* fcc Cu with Mg at its Σ7 (111) twist grain boundary, substituting for Cu, 0.86 solute atoms per nm²: PBEsol + Landauer transport (remark: the same calculation in r2SCAN missed its lab check on pure metals' clean boundaries; the solute changed the boundary's structure; may not be converged) specific resistance added to the clean boundary's -0.003 fΩ m², specific resistance 0.102 fΩ m², mean electron reflection probability 10.2 %, Landauer conductance per area 1.000 ×10¹⁵ S/m²
* H-decorated Σ3 (111)[1$\bar{1}$0] STGB of BCC W, interstitial, 2.87 solute atoms per nm²: r2SCAN + Landauer transport (remark: this method missed its lab check on pure metals' clean boundaries; may not be converged) specific resistance added to the clean boundary's 0.070 fΩ m², specific resistance 1.54 fΩ m², mean electron reflection probability 56.5 %, Landauer conductance per area 0.3676 ×10¹⁵ S/m²
* Ag on the Al site at the Σ3 (111)[1$\bar{1}$0] symmetric tilt grain boundary of CsCl-type RuAl, 3.24 solute atoms per nm²: r2SCAN + Landauer transport (remark: this method missed its lab check on pure metals' clean boundaries; may not be converged) specific resistance added to the clean boundary's -0.41 fΩ m², specific resistance 1.09 fΩ m², mean electron reflection probability 60.3 %, Landauer conductance per area 0.5511 ×10¹⁵ S/m²